| compound | symmetry | case | method | Bader charge on Fe in the most stable configuration [e] | Fe magnetic moment in the lowest-energy configuration [μ_B] | relaxation volume in the lowest-energy state [Å3] | nearest iron-nitrogen separation in the lowest-energy state [Å] | nearest iron-titanium separation in the lowest-energy state [Å] |
|---|---|---|---|---|---|---|---|---|
| N2 Ta1 Ti1 | I4$_{1}$/amd | diffusion of interstitial iron, ordered alloy | DFT (r2SCAN) | 0.19 | 0 | 16.2 | 1.86 | 1.94 |